Within DFT-LDA, Pt2PdTi3Ge2Si (Amm2) (remark: doubtful: the average over energy may be far from the value at the Fermi level itself, and can even change the other way) is found to have a density of electronic states g(E) within roughly 0.4 eV on either side of the Fermi level of 0.675 states/eV per atom.